Computed values

PET-MAD, on structures that it relaxed and DFT didn't run on barium zinc oxide Ba4ZnO [#63], (100) surface plane (remark: on (100), next to Ba and Zn) finished: machine-learned force field (MLFF) energy of side-by-side H2 dissociation products at MLFF-optimized geometries = -1.27 eV
DD-r²SCANH with spin-orbit coupling run on strontium aluminum arsenide Sr3AlAs3 [#64] finished: bandgap difference (lowest direct − fundamental, DD-r2SCANH) = 0.00 eV
DD-RSH-CAM with spin-orbit coupling run on In4Sb2S9 [P21/m] finished: calculated bandgap energy = 2.3 eV
r²SCAN+rVV10 run on In5As3S3 [Cm] finished: modulus of rigidity (G) = 20 GPa, elastic modulus = 51 GPa
r²SCAN+rVV10 run on copper telluride Cu2Te3 [#12] finished: volumetric mass density = 6.63 g cm⁻³, energy above the lowest-energy combination of other phases = 59 meV per atom, cohesive energy = 3.13 eV/atom, DOS at EF = 0.36 per eV per atom
r²SCAN, against HSE06's band edges run on distrontium stannate [#64], Fe in an interstitial position finished: donor ionisation energy (EC − ED) = 0.37 eV, deepest defect transition level, from the nearer of the VBM and CBM = 2.21 eV
DFT-HSE06 run on Ca2SnO4 [Pbam] finished: calculated Eg^dir = 4.61 eV, volumetric mass density = 4.79 g cm⁻³, energy above the lowest-energy combination of other phases = -24 meV per atom [measured: band gap 5.05 eV]
DFT-PBEsol run on beta-zirconium monosilicide finished: total magnetic moment per atom = 0.0 μ_B/atom
derived from a search for surface states (r²SCAN) run on mercury beryllium telluride Hg2BeTe3 [#36] finished: surface band gap as a percentage of the bulk gap at the semi-local level = 100 %
r²SCAN+rVV10 run on potassium barium iodide K4BaI6 [#167], (11-20) surface plane finished: E_vac − E_VBM = 5.9 eV
DFT-r2SCAN run on intermetallic Y2PtSn [#225] finished: enthalpy of formation = -0.9 eV/atom
DFT-r2SCAN run on Hf2Ni3Si4 [Cmce] finished: enthalpy of formation = -0.8 eV/atom
DFT-r2SCAN run on bismuth indium telluride BiInTe [#11] finished: cell volume per atom = 36 A^3/atom
DFT-r2SCAN run on Cu4Hg8Ga3NbS16 [#82] finished: maximum local magnetic moment = 0.89 μB, net magnetization = 0.00 T, energy change from FM to the most stable non-FM ordering = -16 meV per magnetic atom
r²SCAN+U run on Sr15Co8SnNb8O48(22-1) surface [#5], spin polarisation off (remark: may be polar) finished: surface formation energy = 1.7 J m-2
RPBE run on BaPd3Sn2 [P6mm], (11-21) surface finished: RPBE adsorption energy of O = -0.13 eV, RPBE adsorption energy of C = 3.43 eV, RPBE adsorption energy difference E_ads(C) − E_ads(O) = 3.553 eV